[Mo(OH)4(H2O)2](aq) + H⁺(aq) + Cl⁻(aq) = [MoCl(OH)3(H2O)2](aq) + H2O was studied in r2SCAN-D4/SMD//B3LYP-D4 with 12 explicit outer waters (remark: not checked against measurements, and ωB97M-V/SMD's mean absolute error on binding constants is 1.8 log units), where its common logarithm of the reaction equilibrium constant at 25 °C equals 1.7.